Computed values

At the r²SCAN+SOC level, Al4 Cu3 Ir4 Mo1 (100) (C2, monoclinic) (film thickness 8.1 Å) (remark: doubtful: it includes the strain energy of another functional's geometry) shows a surface energy per unit area of 2.25 J m⁻². At the GGA-PBEsol level, the (010) surface of PdAu2Sn4 (C2/m) (10.4 Å film) shows a surface energy per unit area of 0.92 J m⁻². According to GGA-PBEsol, the (10-10) surface of Sc3RuPt2 (P-3m1) (3.9 Å film) has a surface energy per unit area of 1.82 J m⁻². At the HSE level, a (110)-oriented surface of Mo₂C (dimolybdenum carbide) (Pnnm, orthorhombic) (film thickness 10.4 Å) (remark: doubtful: it includes the strain energy of another functional's geometry) shows a surface energy per unit area of 2.98 J m⁻². At the PET-OMat-S (machine-learned potential) level, Bi4 Hf5 (001) (I4/m, tetragonal) (film thickness 5.7 Å) shows a surface energy per unit area of 1.03 J m⁻². At the GGA-PBEsol level, ordered BaS₀.₂Se₀.₈ (100) (Immm, orthorhombic) (film thickness 9.2 Å) shows a surface energy per unit area of 0.65 J m⁻². At the r²SCAN level, Co2 Ni3 (110) (I4/mmm, tetragonal) (film thickness 6.9 Å) (remark: doubtful: it includes the strain energy of another functional's geometry) shows a surface energy per unit area of 2.53 J m⁻². At the r²SCAN+D3(BJ) level, In2 Pd4 Ti3 (10-10) (P-3m1, trigonal) (film thickness 7.7 Å) shows a surface energy per unit area of 1.94 J m⁻².